Calculated properties

| formula | space group | system | method | result |
|---|---|---|---|---|
| Ge₇Sn₃ | R3m | (0001) in-plane biaxial strain of +2.25%, no out-of-plane cell relaxation | PBE | density of states within about 0.2 eV of the Fermi energy 0.129 states/eV per atom; energy relative to the unstrained structure 9.203 meV atom⁻¹; mean biaxial stress (tension positive) 2.360 GPa |
| GePd₂Pt₂Si₃ | Pm | - | r2SCAN | density of states within about 0.2 eV of the Fermi energy 0.267 states/eV per atom |
| BFeNi | Ima2 | under biaxial strain of +1.2% in the (001) plane | PBE | density of states within about 0.2 eV of the Fermi energy 0.724 states/eV per atom; spin polarization P close to the Fermi level -47.92 %; largest on-site spin moment 2.156 μB; energy relative to the unstrained structure 2.357 meV atom⁻¹; mean biaxial stress (tension positive) 4.003 GPa |
| Mg2Co3Cu3C2 | P-4m2 | at 7.5 GPa | WC | density of states within about 0.2 eV of the Fermi energy 0.583 states/eV per atom |
| LaYC2I2 | Cm | +3.6% biaxial strain in the (001) plane | vdW-DF-cx | density of states within about 0.2 eV of the Fermi energy 0.313 states/eV per atom; energy relative to the unstrained structure 16.70 meV atom⁻¹; mean biaxial stress (tension positive) 2.724 GPa |
| Mo₅W₃ | Im3̄m | - | r²SCAN+rVV10 | density of states within about 0.2 eV of the Fermi energy 0.502 states/eV per atom |
| S₄SnTa | Cmmm | under an applied pressure of 3 GPa | PBE | density of states within about 0.2 eV of the Fermi energy 0.278 states/eV per atom |
| Ga₂NPSr₄ | Amm2 | - | LDA | density of states within about 0.2 eV of the Fermi energy 0.465 states/eV per atom |